ScAu$_4$ (space group I4/m)
functional: SG4
electronic density of states near the Fermi level (within about 0.2 eV): 0.272 states/eV per atom